Within rev-vdW-DF2, tetragonal BaAg2Pb2 (I4/mmm) is found to have an E_f of -0.24 eV/atom. Within AM05, rhombohedral CaZnGe2 (R-3m) (remark: doubtful) is found to have a ⟨vF⟩ of 5.919 10⁵ m/s. Within vdW-DF3-opt2, epsilon-indium monoselenide (P-6m2) is found to have a volume per atom of 29.6 Å³ per atom. Within HSE06, tetragonal MgPt2In (I4/mmm) is found to have a Debye characteristic temperature from elastic data of 288.2 K. Within LDA, trigonal Al2CF2 (P-3m1) (remark: doubtful: the cell is unstable against strain in DFT) is found to have an isotropic shear modulus μ (Hill approximation) of 25.66 GPa, an E_Hill of 69.53 GPa, an elastic modulus C11 of 257.8 GPa, an elastic modulus C12 of 156.9 GPa, an elastic modulus C13 of 22.19 GPa and an elastic modulus C33 of 56.47 GPa. Within GGA-PBEsol, In4Al3PAs6 (R3m) is found to have a lowest optical phonon frequency at Γ (imaginary shown as negative) of 28.26 cm⁻¹. hexagonal YPt6B2 (P6/mmm) was studied in HSE06, where its DOS within ~0.2 eV of EF equals 0.226 states/eV per atom. Within r²SCAN+D3(BJ), monoclinic Sb3AlSe2S2Te2 (Cm) is found to have a volume per atom of 27.6 Å³ per atom.